Computed values

CaHgO2 [P63/mmc] / DFT-r2SCAN / εs: 7.3
tetragonal Ba2Lu2O5 [P4/mmm] / mBJ / conduction-band effective mass: 0.79 m₀
tetragonal Se4SnZn2 [I-4] / DFT (LDA) / V/N: 24.0 A^3/atom
Cs3Ag3Sb2 [R-3m] / DFT-PBEsol / lowest optical phonon frequency at Γ (imaginary shown as negative): 25.50 cm^-1 / average high-frequency dielectric constant: 7.728 / static refractive index n(0) averaged over directions: 2.780